Simulation summary

hydroxylated rutile SnO2(110), with 4.7 terminal OH and 4.7 bridging OH per nm², after adsorbing 6.2 HF per nm², 1.29 nm² surface cell
functional: r2SCAN+rVV10
remark: from a provisional projection; sensitive to the slab's thickness
ICOHP(F-Sn), mean for added F bonded to 1 Sn: -5.17 eV
mean ICOBI per F–Sn bond, added F with 1 Sn neighbors: 0.48